Calculated properties

When substitutional Ge on the Te site (Ge_Te) (4-fold site) in digallium pentatelluride (Ga2Te5) (No. 87) (1 in every 20 substituted) is calculated with DFT-r2SCAN, the substitutional energy is 0.7 eV.

When substitutional Pt on the Rh site (Pt_Rh) in Co2RhSc4Zn (No. 166) (1 in every 4 substituted) is calculated with DFT-PBEsol, the substitutional energy is -0.6 eV.

We ran DFT (LDA) on substitutional Ge on the Si site (Ge_Si) in tetragonal yttrium disilicide (1 in every 20 substituted) (remark: doubtful: it includes the strain energy of another functional's geometry) and found that its substitutional energy is 0.1 eV.

When substitutional Bi on the Ca site (Bi_Ca) in As2Ca2Sr (No. 164) (1 in every 12 substituted) is calculated with DFT-r2SCAN, the substitutional energy is 2.7 eV.

We ran PET-OMat-S (machine-learned potential) on Ag substituting for Cd in CdAl2SnO6 (P-3m1) (1 in 4) (remark: doubtful: it relaxed to a cell whose proportions differ from the given one's by over 8%) and found that its substitutional energy is 2.4 eV.

We ran MACE-MPA-0 (machine-learned potential) on substitutional Pd on the Cu site (Pd_Cu) in CuSbYb (No. 194) (1 in every 8 substituted) and found that its substitutional energy is -0.6 eV.

When substitutional Al on the Si site (Al_Si) in LaPdSi (No. 194) (1 in every 8 substituted) is calculated with optPBE-vdW, the substitutional energy is 0.5 eV.

We ran DFT-r2SCAN on substitutional Na on the Sn site (Na_Sn) in tin disulfide (SnS2) (No. 141) (1 in every 8 substituted) and found that its substitutional energy is 1.6 eV.

When potassium substituting for titanium in RhTi2 (I4/mmm, no. 139) (1 in 18) is calculated with PET-OMat-S (machine-learned potential), the substitutional energy is 5.3 eV.

We ran vdW-DF3-opt2 on Hf substituting for Zr (site 3 of 3) in Zr5Ru6Al (C2/m) (1 in 10) (remark: doubtful: it includes the strain energy of another functional's geometry) and found that its substitutional energy is -0.3 eV.

We ran PBEsol+D3(BJ) on substitutional As on the Te site (As_Te) in CuGaTe4Zn2 (No. 121) (1 in every 20 substituted) (remark: doubtful: it includes the strain energy of another functional's geometry) and found that its substitutional energy is 0.7 eV.

We ran vdW-DF3-opt2 on Bi substituting for Te (site 1 of 2) in Cd2Hg2SeTe3 (Pmm2) (1 in 12) (remark: doubtful: it includes the strain energy of another functional's geometry) and found that its substitutional energy is 1.4 eV.